Simulation summary

crystal; system; theory; effective coordination number of Ag; mean bond length of Ag [Å]; effective coordination number of Hf; mean bond length of Hf [Å]; effective coordination number of O; mean bond length of O [Å]
Ag-doped antipolar orthorhombic Pbca HfO2 with 6.25% Ag on the cation sites and 4.69% charge-compensating O vacancies on the O sites; no applied stress, one SQS realization with cell contents Hf30Ag2O61; r2SCAN+rVV10; 5.2; 2.426; 6.5; 2.120; 3.3; 2.122